Simulation summary

r2SCAN+rVV10 gives a slab model of the monoclinic ZrO2 (110) surface (P21/c, free-standing, 4 cation layers) (bare surfaces) (remark: not checked against measurements) a mean surface M–(μ_2-O) bond distance of 1.99 Å, an avg. Bader charge of surface O (CN = 2) of -1.25 e, a mean surface M–(μ_3-O) bond distance of 2.11 Å and an avg. Bader charge of surface O (CN = 3) of -1.31 e.